First-principles data

ZrPCl (space group P3m1), +1.6% biaxial strain in the (0001) plane | DFT (LDA) | energy relative to the unstrained cell: 4.637 meV/atom | mean in-plane stress, positive in tension: 2.060 GPa
Al2SeS, sheet, on the lattice of Ga2SeS | DFT-r2SCAN | electron affinity: 3.87 eV
tantalum niobium oxide (Ta3NbO10) (space group #38) | DFT-PBEsol | lattice constant a: 7.131 Å | lattice constant b: 7.145 Å | lattice constant c: 9.465 Å | density: 5.480 g/cm³ | mean distance to the nearest neighbour: 1.865 Å | shortest distance from O to its first shell of neighbours: 1.846 Å
InGa3O6 (space group R-3), R-3 order with 12% unlike pairs | DFT-PBEsol | formation energy: -1.86 eV/atom
PtPd2Ni3Si3 (space group Amm2), -1.6% biaxial strain in the (010) plane | DFT-PBE | density of states within about 0.2 eV of the Fermi level: 0.246 states/eV per atom | energy relative to the unstrained cell: 4.399 meV/atom | mean in-plane stress, positive in tension: -3.673 GPa
FeCoNi2 (space group R3m), at 1.5 GPa | DFT-PBEsol | calculated band gap: 0.00 eV
gallium aluminum nitride (Ga5AlN6) (space group #146), uniaxial strain ∥ [0001]: -0.8% | HSE06@PBE | calculated smallest direct gap: 3.367 eV
LiGaSe2 (space group R3m) | DFT-PBE | lowest optical phonon at the zone centre (negative if imaginary): 52.91 cm⁻¹
Cd7S4Se3 (space group #160) | DFT-PBEsol | electron effective mass: 0.08 m_e
lanthanum nickel zinc antimonide (La2NiZnSb4) (space group #115) | SevenNet-0 (machine-learned potential) (remark: without LO-TO splitting) | highest zone-center phonon: 159 cm-1
hafnium cobalt boride (HfCoB2) (space group #119) | DFT-PBEsol | density of states within about 0.2 eV of the Fermi level: 0.699 states/eV per atom
chromium carbide (CrC) (space group #187), same cell size and shape as WC | MACE-MPA-0 (machine-learned potential) | lowest optical phonon at the zone centre (negative if imaginary): 166.3 cm⁻¹